First-principles data

formula, symmetry, method, remark, energy of mixing from Fr4HfTe4 and Fr4ZrTe4 in the I-42m structure [meV/atom]
Fr8HfZrTe8, #38, PBE0, doubtful: it includes the strain energy of another functional's geometry, 0.033